First-principles data

[PBEsol] Ba3Ca2As4 (space group C2/m): calculated Eg = 0.00 eV
[BLYP+SOC] InGaZnO4 (space group R3m, no. 160), uniaxial strain ε = +1.5% along [1-100]: calculated Eg = 1.35 eV [experimental value: unstrained InGaZnO4 (R-3m): band gap = 3.5 eV (single crystal)]